| crystal | space group | functional | remark | E$_f$ [eV/atom] |
|---|---|---|---|---|
| ordered MnTe$_{0.375}$Se$_{0.625}$ | Cm | rVV10 | not the ground state | -0.1 |
| Ni12AlAs3 | P4/mmm | SevenNet-0 (machine-learned potential) | - | -0.2 |
| LaGe$_4$C$_4$ | P$\bar{6}$m2 | HSE06 | doubtful: it includes the strain energy of another functional's geometry | 0.7 |
| HfBa$_2$OS$_3$ | Immm | GGA-PBEsol | - | -2.4 |
| Li2Cd2PSb | R3m | GGA-PBEsol | - | -0.4 |
| AlNi$_3$U$_2$ | P6$_3$/mmc | optB86b-vdW | doubtful: it includes the strain energy of another functional's geometry | -0.3 |
| Au2ZnSiS3Te | Cm | GGA-PBEsol | - | -0.2 |
| Co$_2$Ti$_5$Ta | P$\bar{4}$m2 | vdW-DF-cx | doubtful: it includes the strain energy of another functional's geometry | -0.2 |
| PbCd$_3$S$_3$Se | Amm2 | HSE06 | doubtful: it includes the strain energy of another functional's geometry | -0.6 |
| AlMn$_3$B$_4$ | Pmmm | GGA-PBEsol | - | -0.5 |
| Cd3Se2Te | P31m | N12 | - | -0.5 |
| BGa$_2$Sb$_3$As$_6$ | P3m1 | r2SCAN-L | doubtful: it includes the strain energy of another functional's geometry | 0.1 |
| CoRhMnHf | F$\bar{4}$3m | revTPSS | - | -0.4 |
| Ta2AgTe4 | P3m1 | rev-vdW-DF2 | - | -0.2 |
| Hg$_5$Pb$_3$S$_8$ | P3m1 | r²SCAN | doubtful | -0.3 |
| GaNiAu$_4$ | Cmmm | GGA-PBEsol | - | -0.1 |
| Pt$_4$AsN$_7$ | R3 | vdW-DF3-opt2 | doubtful: it includes the strain energy of another functional's geometry | 0.4 |
| Ti4Cr3C2N5 | R3m | GGA-PBEsol | - | -1.1 |
| C$_5$H$_5$ClISb | P2$_1$/m | HSE06+D3(BJ) | doubtful: it includes the strain energy of another functional's geometry | 0.1 |
| Cd$_4$AgCu$_3$Hf$_4$Mg$_4$ | P$\bar{4}$3m | r²SCAN | - | 0.0 |
| ordered Na$_{0.5}$Rb$_{0.5}$LaO$_2$ | P$\bar{6}$m2 | r²SCAN | - | -2.9 |
| Hg$_3$Pb$_2$SSe$_4$ | R3m | LDA | - | -0.3 |
| MnTi$_3$S$_6$ | R$\bar{3}$ | GGA-PBEsol | - | -1.3 |
| Ba$_2$N$_6$BrF | Pm | PET-MAD-S 1.6 (machine-learned potential) | - | -1.2 |
| CoPt$_2$PdGe$_2$ | P$\bar{6}$m2 | LDA | - | -0.2 |
| HfCaN$_2$ | I4$_1$/amd | PET-MAD-S 1.6 (machine-learned potential) | - | -1.7 |
| Pb$_2$InAl$_2$PtSr$_3$ | Amm2 | LAK | doubtful: it includes the strain energy of another functional's geometry | -0.5 |
| Sr3RuO6 | C2/m | GGA-PBEsol | - | -2.2 |
| CuCo$_2$Ti$_3$ | P4/mmm | RPA@r2SCAN | - | -0.2 |
| SnRhSc | Pnma | r²SCAN | - | -0.9 |
| WNbS$_2$Se$_2$ | Pm | LDA | doubtful: it includes the strain energy of another functional's geometry | -1.0 |
| Cd$_5$Mg$_2$S$_5$Se$_2$ | R3m | PET-OMAD-S (machine-learned potential) | - | -0.8 |